Calculated properties

We ran SevenNet-l3i5 (machine-learned potential) on Bi₆O₈S in #148 (at 5 GPa) and found that its mean atomic volume is 17 Å³ per atom.
When Pd₆ZrLa in #123 (+1.5% uniaxial strain along [100], other dimensions held) is calculated with DFT-HSE06, the theoretical bandgap is 0.0 eV.